Computed values

Compound	Functional	Calculated bandgap [eV]	lab value
6H-ZnS	PBE0@PBE	3.94	band gap 3.84 eV (6H)